First-principles data

1. wurtzite gallium nitride, (Ca_{Ga} + Fe_{Ga}) complex, charge +1, spin 5/2, about Cs symmetry, nucleus: Ga with 4 N at 1.91 to 1.96 Å, 3.23 Å from the atom with the most spin, mean of 2 alike: DD-PBE0 on HSE06 geometries (remark: the ground state is unsure) e²qQ/h for ⁶⁹Ga -15.8 MHz, ∫(ρ↑ − ρ↓) dV over the atom's Voronoi cell 0.017 electrons